| crystal | symmetry | theory | result |
|---|---|---|---|
| Ce2AlVO6 | P21/c | r2SCAN+U | electron effective mass m_n* (density of states) 3.3 m0; N_C (300 K) 1.5e+20 per cm³; energy separation to the next conduction band of the same spin 0.02 eV; spin splitting between the conduction band edges 1.11 eV; m_h* 15 m0; m_h* (DOS) 6.8 m0 |
| K3Tb3PaS8 | R-3m | r2SCAN+rVV10 | electron effective mass m_n* (density of states) 0.50 m0; N_C (300 K) 9e+18 per cm³; energy separation to the next conduction band of the same spin 0.14 eV; spin splitting between the conduction band edges 0.09 eV; m_h* (DOS) 10 m0; effective valence band density of states (300 K) 8e+20 per cm³ |
| Rb3GaSe3 | C2/m | r2SCAN+rVV10 | electron effective mass m_n* (density of states) 0.29 m0; N_C (300 K) 3.9e+18 per cm³; energy separation between the two lowest conduction bands 0.77 eV; m_h* 3.6 m0; m_h* (DOS) 3.1 m0; effective valence band density of states (300 K) 1.4e+20 per cm³ |
| NaLiCd2F6 | R3 | r2SCAN meta-GGA | electron effective mass m_n* (density of states) 0.53 m0; N_C (300 K) 9.6e+18 per cm³; energy separation between the two lowest conduction bands 4.00 eV; m_h* 3.9 m0; m_h* (DOS) 13 m0; effective valence band density of states (300 K) 1.2e+21 per cm³ |
| P4ON6 | Pnnm | r2SCAN meta-GGA | electron effective mass m_n* (density of states) 1.9 m0; N_C (300 K) 6.7e+19 per cm³; energy separation between the two lowest conduction bands 0.00 eV; m_h* 3.0 m0; m_h* (DOS) 9.3 m0; effective valence band density of states (300 K) 7.2e+20 per cm³ |
| SrIr4Ga2Ge4 | I-42m | r2SCAN meta-GGA | electron effective mass m_n* (density of states) 2.2 m0; N_C (300 K) 8.3e+19 per cm³; energy separation between the two lowest conduction bands 0.00 eV; m_h* 0.35 m0; m_h* (DOS) 0.56 m0; effective valence band density of states (300 K) 1e+19 per cm³ |
| sainfeldite (Ca5(HAsO4)2(AsO4)2·4H2O) | - | r2SCAN meta-GGA | electron effective mass m_n* (density of states) 0.51 m0; N_C (300 K) 9.1e+18 per cm³; energy separation between the two lowest conduction bands 1.20 eV; m_h* 19 m0; m_h* (DOS) 16 m0; effective valence band density of states (300 K) 1.6e+21 per cm³ |
| Na4MnTeO6 | C2 | r2SCAN+U | electron effective mass m_n* (density of states) 0.44 m0; N_C (300 K) 7.4e+18 per cm³; energy separation to the next conduction band of the same spin 1.59 eV; m_h* 28 m0; m_h* (DOS) 20 m0; effective valence band density of states (300 K) 2.2e+21 per cm³ |
| Mg5TeSe4 | I-4m2 | r2SCAN+rVV10 | electron effective mass m_n* (density of states) 0.23 m0; N_C (300 K) 2.7e+18 per cm³; energy separation between the two lowest conduction bands 0.58 eV; m_h* 0.75 m0; m_h* (DOS) 3.5 m0; effective valence band density of states (300 K) 1.6e+20 per cm³ |
| Sr2MgSbAs | Cmc21 | r2SCAN+rVV10 | electron effective mass m_n* (density of states) 0.50 m0; N_C (300 K) 9e+18 per cm³; energy separation between the two lowest conduction bands 0.49 eV; m_h* 0.64 m0; m_h* (DOS) 0.86 m0; effective valence band density of states (300 K) 2e+19 per cm³ |
| CoC2N4H2 | Pnnm | r2SCAN meta-GGA | electron effective mass m_n* (density of states) 1.6 m0; N_C (300 K) 5e+19 per cm³; energy separation to the next conduction band of the same spin 0.18 eV; spin splitting between the conduction band edges 2.59 eV; m_h* 3.7 m0; m_h* (DOS) 2.9 m0 |
| Bi2NiPdO6 | P21/c | r2SCAN+U | electron effective mass m_n* (density of states) 2.7 m0; N_C (300 K) 1.1e+20 per cm³; energy separation to the next conduction band of the same spin 0.00 eV; m_h* 2.8 m0; m_h* (DOS) 5.1 m0; effective valence band density of states (300 K) 2.9e+20 per cm³ |
| CsInSb | C2/m | r2SCAN+rVV10 | electron effective mass m_n* (density of states) 0.34 m0; N_C (300 K) 4.9e+18 per cm³; energy separation between the two lowest conduction bands 0.86 eV; m_h* 0.39 m0; m_h* (DOS) 0.82 m0; effective valence band density of states (300 K) 1.9e+19 per cm³ |
| Li4PoO4 | Cmcm | r2SCAN meta-GGA | electron effective mass m_n* (density of states) 2.1 m0; N_C (300 K) 7.9e+19 per cm³; energy separation between the two lowest conduction bands 0.20 eV; m_h* 1.8 m0; m_h* (DOS) 1.8 m0; effective valence band density of states (300 K) 6.2e+19 per cm³ |
| Hf2ON2 | P1 | r2SCAN meta-GGA | electron effective mass m_n* (density of states) 0.67 m0; N_C (300 K) 1.4e+19 per cm³; energy separation between the two lowest conduction bands 0.64 eV; m_h* 1.7 m0; m_h* (DOS) 3.0 m0; effective valence band density of states (300 K) 1.3e+20 per cm³ |
| C16H20CuN14 | P-1 | r2SCAN+rVV10 | electron effective mass m_n* (density of states) 9.2 m0; N_C (300 K) 7e+20 per cm³; energy separation to the next conduction band of the same spin 0.73 eV; spin splitting between the conduction band edges 0.73 eV; m_h* 19 m0; m_h* (DOS) 8.2 m0 |
| K2GeTe3O12 | R-3m | r2SCAN meta-GGA | electron effective mass m_n* (density of states) 0.30 m0; N_C (300 K) 4.1e+18 per cm³; energy separation between the two lowest conduction bands 4.02 eV; m_h* 3.2 m0; m_h* (DOS) 7.9 m0; effective valence band density of states (300 K) 5.6e+20 per cm³ |
| Tl3Ce2NpS6 | C2/m | r2SCAN+rVV10 | electron effective mass m_n* (density of states) 8.2 m0; N_C (300 K) 5.9e+20 per cm³; energy separation to the next conduction band of the same spin 0.00 eV; spin splitting between the conduction band edges 0.29 eV; m_h* (DOS) 16 m0; effective valence band density of states (300 K) 1.6e+21 per cm³ |
| In2AlCrTe6 | C2/c | r2SCAN+rVV10 | electron effective mass m_n* (density of states) 2.1 m0; N_C (300 K) 7.9e+19 per cm³; energy separation to the next conduction band of the same spin 0.13 eV; m_h* 0.63 m0; m_h* (DOS) 1.1 m0; effective valence band density of states (300 K) 2.9e+19 per cm³ |
| double perovskite Sr2DyRuO6 | - | r2SCAN meta-GGA | electron effective mass m_n* (density of states) 1.9 m0; N_C (300 K) 6.7e+19 per cm³; energy separation to the next conduction band of the same spin 0.35 eV; m_h* 3.6 m0; m_h* (DOS) 4.9 m0; effective valence band density of states (300 K) 2.7e+20 per cm³ |
| Cm2H4Te | R-3m | r2SCAN meta-GGA | electron effective mass m_n* (density of states) 3.9 m0; N_C (300 K) 2e+20 per cm³; energy separation to the next conduction band of the same spin 0.07 eV; m_h* 0.66 m0; m_h* (DOS) 1.8 m0; effective valence band density of states (300 K) 6.1e+19 per cm³ |
| KTlCuCl3 | Cmcm | r2SCAN+rVV10 | electron effective mass m_n* (density of states) 0.51 m0; N_C (300 K) 9.2e+18 per cm³; energy separation between the two lowest conduction bands 0.25 eV; m_h* 5.0 m0; m_h* (DOS) 4.9 m0; effective valence band density of states (300 K) 2.7e+20 per cm³ |
| CuZnTi(PO4)3 | R3c | r2SCAN meta-GGA | electron effective mass m_n* (density of states) 16 m0; N_C (300 K) 1.6e+21 per cm³; energy separation to the next conduction band of the same spin 0.00 eV; m_h* 3.1 m0; m_h* (DOS) 3.3 m0; effective valence band density of states (300 K) 1.5e+20 per cm³ |
| Tl2CeYS4 | P2/m | r2SCAN+rVV10 | electron effective mass m_n* (density of states) 4.9 m0; N_C (300 K) 2.8e+20 per cm³; energy separation to the next conduction band of the same spin 0.00 eV; spin splitting between the conduction band edges 0.07 eV; m_h* 44 m0; m_h* (DOS) 12 m0 |